Calculated properties

Sr on Hf's site next to W on Hf's site in monoclinic HfO2 (P21/c) (charge -1, spin 1/2, about C1 symmetry, nucleus: W with 7 O at 1.88 to 2.23 Å, part of the defect and with the most spin) was studied in PBEsol on HSE06 geometries, where its net unpaired spin inside the atomic Voronoi polyhedron equals 0.661 electrons.
Within r2SCAN on HSE06 geometries, P$_{C}$–O$_{i}$ in 4H-silicon carbide (4H polytype, charge 0, spin 1/2, on the quasi-cubic site of C, about C1 symmetry, nucleus: C with 4 Si at 1.86 to 1.90 Å, 5.4 Å from the atom with the most spin) (remark: this charge is never the stable one; probably depends on the cell's size; sensitive to the k-mesh) is found to have a net unpaired spin inside the atomic Voronoi polyhedron of 0.014 electrons.